Calculated properties

SevenNet-l3i5 (machine-learned potential) gives zinc-blende Si0.5Ge0.5 ((111) in-plane biaxial strain of +1.5%) an atomic volume of 22 Å^3/atom.
WC predicts that Si4C3Ge (P-43m) (at 16 GPa) has an atomic volume of 12 Å^3/atom.